LaMnGeO5 (space group Pbam)
functional: r2SCAN+U
density: 5.87 g/cm³

Sr2Ru3O8 (space group C2/m)
functional: r²SCAN
density: 5.60 g/cm³
energy above competing phases: 39 meV/atom
cohesive energy: 5.29 eV/atom